DFT results

adsorbate-free (100) surface of Si0.5Ge0.5 with p(2×2)-ordered tilted dimers, I atom (bonded to Si, and to Si of the surface) of intact adsorbed SiH2I2, adsorbate coverage of 0.82 per nm² / r2SCAN ΔSCF on r2SCAN+rVV10 geometries (remark: not checked against measurements; one random arrangement of the alloy; at best metastable, as a reacted form is lower) / I 3d5/2 binding energy shift relative to I bonded to Si in gas-phase SiH2I2: -0.74 eV / initial-state component of the I 3d5/2 binding energy shift with respect to I bound to Si in gaseous SiH2I2: 1.47 eV / electronic relaxation part of the iodine 3d5/2 XPS shift, referenced to I attached to Si in SiH2I2 vapour: -2.21 eV